N penetration into stepped Ru(10-15), the most weakly bound atom of an adsorbed layer of 9.9 N atoms/nm² (10 per cell), with the others left on the surface, from its most stable site up to 2.15 Å deep to that 2.15 to 4.3 Å deep by BEEF-vdW on rescaled rev-vdW-DF2 geometries (remark: not checked against measurements) => overall barrier (without zero-point energy) 1.89 eV
H out-diffusion at Al-terminated Al3Ti(110), the most weakly bound atom of an adsorbed layer of 10.0 H atoms/nm² (7 per cell), with the others left on the surface, from its most stable site 2.15 to 5 Å deep to that up to 2.15 Å deep by RPBE on rescaled rev-vdW-DF2 geometries (remark: not checked against measurements) => overall barrier (without zero-point energy) 0.92 eV
GaF3(01-12) with one added GaF3 unit, ligand transfer F* + SiCl2(CH3)2 → Cl* + SiFCl(CH3)2, which hands Cl to the added Ga atom (originally bonded to 6 F), 2.01 nm² cell by RPBE//r2SCAN+rVV10 (remark: r2SCAN+rVV10 missed its lab check on barriers; a bond has opened before the start, over an unknown barrier; a higher saddle may lie on the way; a more strongly bound state lies off this path; includes a rearrangement after desorption; the barrier may be largely the molecule's release from another site) => overall barrier (largest rise from any state to a later one, desorption included) 1.38 eV
otherwise H-terminated Si(001)-(2×1), reaction GeH3* + H* → GeH2* + H2(g) (elimination from an adsorbed fragment; the group's H leaves with the other site's H) at the two atoms of one dimer (Ge-GeH3 and Ge-H), 2.36 nm² cell by r2SCAN+rVV10 (remark: not checked against measurements; the path ends above the lowest product, and the step's own rise may be far lower; the path's product lies well above the lowest) => overall barrier (largest rise from any state to a later one, desorption included) 2.22 eV
amorphous SiO2 with 2.1 OSiMe3 and 2.1 OH per nm², etch step (*O)3Si(OH) + HF(g) + HF(g) → (*O)2SiF(OH) + *OH + HF(g) (HF breaking the Si-O back bond, with a second HF as the proton's relay), at the Si that starts bonded to O at 1.60, O at 1.61, O at 1.62 and O at 1.65 Å, whose 1.60 Å bond breaks, 1.45 nm² cell by HSE06-D3(BJ)//r2SCAN+rVV10 with a CCSD(T) cluster correction (remark: r2SCAN+rVV10 missed its lab check on barriers; a better way to the gas may need less; a higher saddle may lie on the way; one patch of a glass that a learned potential made; one site of one small amorphous model) => overall barrier (largest rise from any state to a later one, desorption included) 1.67 eV
fluorinated α-Al2O3(0001) with 10.2 F/nm², ligand transfer F* + SiHCl(CH3)2 → Cl* + SiHF(CH3)2, which hands Cl to a top Al atom (originally bonded to 2 O and 2 F), 1.37 nm² cell by ωB97M-V//r2SCAN+rVV10 (remark: r2SCAN+rVV10 missed its lab check on barriers; a more strongly bound state lies off this path; the starting site has a lower form) => overall barrier (largest rise from any state to a later one, desorption included) 0.68 eV
LaF3(0001), ligand transfer F* + Zn(CH3)2 → CH3* + ZnF(CH3), which hands CH3 to a top La atom (originally bonded to 9 F), 1.33 nm² cell by ωB97M-V//r2SCAN+rVV10 (remark: r2SCAN+rVV10 missed its lab check on barriers; a lower path may exist; the ligand ends on another atom) => overall barrier (largest rise from any state to a later one, desorption included) 2.62 eV
non-crystalline Ta2O5 with 4.7 surface OH per nm², reaction O-Ti(NMe2)3* + H2O → O-Ti(NMe2)2(OH)* + HNMe2 (co-reactant's ligand exchange; following O-H* + Ti(NMe2)4 → O-Ti(NMe2)3* + HNMe2; the grafted Ti is bonded to two O and one OH of the surface), 1.27 nm² cell by r2SCAN+rVV10 (remark: this method missed its lab check on barriers; a barrierless path may exist; a higher saddle may lie on the way; a lower path may exist; one patch of a glass that a learned potential made; other bonds change too; the path ends above the lowest product, and the step's own rise may be far lower) => overall barrier (largest rise from any state to a later one, desorption included) 0.74 eV
N diffusing outward at the Si/Ti-terminated (131) surface of TiSi2 in the C54 structure, axes a < b < c, the most weakly bound atom of an adsorbed layer of 9.5 N atoms/nm² (7 per cell), with the others left on the surface, from its most stable site up to 2.15 Å deep to that on the surface by r2SCAN+rVV10 on rescaled rev-vdW-DF2 geometries (remark: not checked against measurements; the layer reconstructs the surface, and other reconstructions may be lower; a lower route may have been missed) => overall barrier (without zero-point energy) 2.29 eV
(0001) surface of β-Si3N4 covered by 6.0 NH2 and 6.0 NH per nm², reaction Hf-N-H* + Si2Cl6 → Hf-N-Si(SiCl3)Cl2* + HCl (next cycle's ligand exchange; following N-H* + HfCl4 → N-HfCl3* + HCl and then N-HfCl3* + NH3 → N-HfCl2(NH2)* + HCl and then N-HfCl2(NH2)* + NH3 → N-HfCl(NH2)2* + HCl and then N-HfCl(NH2)2* + NH3 → N-Hf(NH2)3* + HCl; the grafted Hf is bonded to one N and two NH2 of the surface; SiCl3 = trichlorosilyl), 1.50 nm² cell by rev-vdW-DF2//r2SCAN+rVV10 (remark: r2SCAN+rVV10 missed its lab check on barriers; a higher saddle may lie on the way; a lower path may exist; the path ends above the lowest product, and the step's own rise may be far lower) => overall barrier (largest rise from any state to a later one, desorption included) 1.08 eV
pristine (001) facet of anatase TiO2, etch step (*Cl)2(*O)TiCl2 → the surface without it + TiCl4(g) (TiCl4 leaving; once the site has reacted with 4 HCl), 1.28 nm² cell by HSE06-D3(BJ)//r2SCAN+rVV10 (remark: not checked against measurements; it's only for a move to another site; other bonds change too; the saddle may be that of another motion; the surface is metastable, as it has a lower form) => overall barrier (largest rise from any state to a later one, desorption included) 2.31 eV
inward diffusion of F at the Si-terminated ZrSi2(021) surface, axes c < a < b, 1.6 F atoms/nm², from its most stable site up to 2.58 Å deep to that 2.58 to 5.16 Å deep by rev-vdW-DF2 (remark: not checked against measurements; the saddle leads to a state with a displaced host atom) => overall barrier (without zero-point energy) 0.82 eV, zero-point correction to the barrier -0.01 eV, rate prefactor (300 °C) 4.5e+12 s⁻¹
(100) surface of LiF, ligand transfer F* + ZrCl4 → Cl* + ZrFCl3, which hands Cl to a top Li atom (originally bonded to 5 F), 1.18 nm² cell by r2SCAN+rVV10 (remark: this method missed its lab check on barriers; a more strongly bound state lies off this path; no saddle was found) => overall barrier (largest rise from any state to a later one, desorption included) 1.09 eV
W(110) with 0.9 F/nm² on the terrace, etch step *WF5 + *F → WF6(g) (the W is an adatom, and takes F from the terrace), 1.13 nm² cell by rev-vdW-DF2//r2SCAN+rVV10 (remark: not checked against measurements; a higher saddle may lie on the way; the initial surface has a lower form; the path was followed in a higher electronic state; the saddle may be that of another motion) => overall barrier (largest rise from any state to a later one, desorption included) 3.03 eV
outward migration of fluorine at the aluminum-terminated θ-CuAl2(001) surface, the most weakly bound atom of an adsorbed layer of 9.6 F atoms/nm² (7 per cell), with the others left on the surface, from its most stable site 2.15 to 5 Å deep to that up to 2.15 Å deep by r2SCAN+rVV10 on rescaled rev-vdW-DF2 geometries (remark: not checked against measurements; the layer reconstructs the surface, and other reconstructions may be lower; a whole plane shifted sideways, so it may depend on the slab's size; the saddle leads to a state with a displaced host atom) => overall barrier (without zero-point energy) 0.52 eV
B in-diffusion at the ferromagnetic Ni(111) surface, 2.1 B atoms/nm², from its most stable site up to 2.15 Å deep to that 2.15 to 4.3 Å deep by RPBE on rescaled rev-vdW-DF2 geometries (remark: not checked against measurements) => overall barrier (without zero-point energy) 1.69 eV
RuAl(110) with 1.0 Br per nm² on its terrace, etch step *RuBr + *Br → RuBr2(g) (the Ru is an adatom, and takes Br from the terrace), 1.00 nm² cell by RPBE//r2SCAN+rVV10 (remark: not checked against measurements; a higher saddle may lie on the way; its electronic state is in doubt; r2SCAN+rVV10's magnetism here may be an artefact; the open-shell product is less sure) => overall barrier (largest rise from any state to a later one, desorption included) 3.85 eV
β-ZrF4(100) surface, ligand transfer F* + AlCl(CH3)2 → CH3* + AlFCl(CH3), which hands CH3 to a top Zr atom (originally bonded to 6 F; already with 1 CH3 in place of as many F), 1.54 nm² cell by HSE06-D3(BJ)//r2SCAN+rVV10 (remark: r2SCAN+rVV10 missed its lab check on barriers; a barrierless path may exist; a higher saddle may lie on the way; a lower path may exist; the barrier may be largely the molecule's release from another site; the product has a lower form) => overall barrier (largest rise from any state to a later one, desorption included) 2.62 eV
inward transport of H at the Al-terminated γ-TiAl(110) surface, indices of the four-atom cell, 1.5 H atoms/nm², from its most stable site up to 2.15 Å deep to that 2.15 to 5 Å deep by r2SCAN+rVV10 on rescaled rev-vdW-DF2 geometries (remark: not checked against measurements; the slab may have a lower magnetic state) => overall barrier (without zero-point energy) 0.50 eV
HfF4(100), ligand transfer F* + In(CH3)3 → CH3* + InF(CH3)2, which hands CH3 to a top Hf atom (originally bonded to 6 F), 1.52 nm² cell by r2SCAN+rVV10 (remark: this method missed its lab check on barriers; a more strongly bound state lies off this path) => overall barrier (largest rise from any state to a later one, desorption included) 2.15 eV
monoclinic HfO2(-111) with hydroxyl coverages of 2.3 OH/nm² (terminal) and 2.3 OH/nm² (bridging), reaction O-H* + O-Hf(NEt2)3* → (O)2Hf(NEt2)2* + HNEt2 (later ligand exchange; following O-H* + Hf(NEt2)4 → O-Hf(NEt2)3* + HNEt2; the grafted Hf is bonded to two O of the surface), 1.31 nm² cell by r2SCAN+rVV10 (remark: this method missed its lab check on barriers; a higher saddle may lie on the way; the path ends above the lowest product, and the step's own rise may be far lower) => overall barrier (largest rise from any state to a later one, desorption included) 1.22 eV
inward diffusion of P at the stepped Rh(211) surface, 1.4 P atoms/nm², from its most stable site on the surface to that 2.15 to 4.3 Å deep by BEEF-vdW on rescaled rev-vdW-DF2 geometries (remark: not checked against measurements; a lower route may have been missed) => overall barrier (without zero-point energy) 3.51 eV
outward diffusion of F at the Ti(0001) surface, 1.9 F atoms/nm², from its most stable site up to 2.15 Å deep to that on the surface by BEEF-vdW on rescaled rev-vdW-DF2 geometries (remark: not checked against measurements; magnetic, but relaxed without spin) => overall barrier (without zero-point energy) 0.14 eV
monoclinic ZrO2(-111) ALD starting surface with 4.5 bridging hydroxyls (OH) per nm², reaction O-H* + SiH2(NEt2)2 → O-SiH2(NEt2)* + HNEt2 (first ligand exchange), 1.33 nm² cell by ωB97M-V//r2SCAN+rVV10 (remark: r2SCAN+rVV10 missed its lab check on barriers; a higher saddle may lie on the way; the path ends above the lowest product, and the step's own rise may be far lower) => overall barrier (largest rise from any state to a later one, desorption included) 1.41 eV
inward O diffusion step at the TiSi(210) surface terminated by Si and Ti, axes b < c < a, the most weakly bound atom of an adsorbed layer of 10.3 O atoms/nm² (10 per cell), with the others left on the surface, from its most stable site on the surface to that up to 2.15 Å deep by r2SCAN+rVV10 on rescaled rev-vdW-DF2 geometries (remark: not checked against measurements) => overall barrier (without zero-point energy) 0.84 eV
inward B diffusion step at the RhAl(110) surface terminated by Al and Rh, 1.3 B atoms/nm², from its most stable site up to 2.15 Å deep to that 2.15 to 4.3 Å deep by BEEF-vdW on rescaled rev-vdW-DF2 geometries (remark: not checked against measurements) => overall barrier (without zero-point energy) 2.19 eV
wurtzite ZnO(10-10) surface, hydroxylated to 3.0 terminal OH nm⁻² and 3.0 bridging OH nm⁻², with 3.0 H2O nm⁻², reaction O-H* + BCl3 → O-BCl2* + HCl (first ligand exchange), 1.34 nm² cell by r2SCAN+rVV10 (remark: this method missed its lab check on barriers; other bonds change too; the path ends above the lowest product, and the step's own rise may be far lower; the products lie above the transition state; the saddle covers only part of the step) => overall barrier (largest rise from any state to a later one, desorption included) 1.15 eV
H-covered Ge(001)-2×1, reaction GeH3(g) + H* → GeH4(g) (abstraction by a radical) at a surface Sn atom next to Ge, 2.56 nm² cell by HSE06-D3(BJ)//r2SCAN+rVV10 with a ωB97M-V cluster correction (remark: r2SCAN+rVV10 missed its lab check on barriers; no saddle was found) => overall barrier (largest rise from any state to a later one, desorption included) 0.20 eV
inward migration of O at the Si-terminated h-MoSi2(10-11) surface, the most weakly bound atom of an adsorbed layer of 5.6 O atoms/nm² (4 per cell), with the others left on the surface, from its most stable site on the surface to that up to 2.15 Å deep by BEEF-vdW on rescaled rev-vdW-DF2 geometries (remark: not checked against measurements; the saddle leads to a state with a displaced host atom) => overall barrier (without zero-point energy) 2.11 eV
Ge(110) with every top Ge atom bearing a single F, etch step (*Ge)GeF3 + F(g) → *Ge• + GeF4(g) (F• breaking the last Ge-Ge back bond; once the site has reacted with 2 F2), 1.36 nm² cell by RPBE//r2SCAN+rVV10 (remark: r2SCAN+rVV10 missed its lab check on barriers; no saddle was found; other bonds change too; semilocal DFT tends to lower or remove radicals' barriers) => overall barrier (largest rise from any state to a later one, desorption included) 0.00 eV
hydroxylated bixbyite In2O3(111) with 3.4×10¹⁴ cm⁻² bridging OH groups, reaction OH* + aniline → NHPh* + H2O (surface group's replacement), 1.78 nm² cell by rev-vdW-DF2//r2SCAN+rVV10 (remark: not checked against measurements; a higher saddle may lie on the way; the path ends above the lowest product, and the step's own rise may be far lower; the product isn't quite the equation's) => overall barrier (largest rise from any state to a later one, desorption included) 1.73 eV